r²SCAN on HSE06 geometries gives the (Sc(Si)–Fᵢ) defect complex in 4H-SiC (4H polytype, charge +1, spin 1/2, on the quasi-cubic site of Si, about Cs symmetry, nucleus: C with 4 Si at 1.87 to 1.90 Å, 2.75 Å from the atom with the most spin, mean of 2 alike) (remark: in a test radical the isotropic part was over 25% off the all-electron value) an isotropic ¹³C hyperfine coupling a of 16.1 MHz and an axial ¹³C hyperfine coupling b (A∥ = a + 2b) of 6.54 MHz.
PBEsol on HSE06 geometries gives the (Al(C)–Cᵢ) defect complex in diamond (C) (charge -2, spin 1/2, about Cs symmetry, nucleus: C with 4 C at 1.43 to 1.60 Å, 2.25 Å from the atom with the most spin, mean of 2 alike) an isotropic ¹³C hyperfine coupling a of 32.2 MHz, an axial ¹³C hyperfine coupling b (A∥ = a + 2b) of 3.17 MHz and a net spin on the atom (in its Voronoi cell) of 0.028 electrons.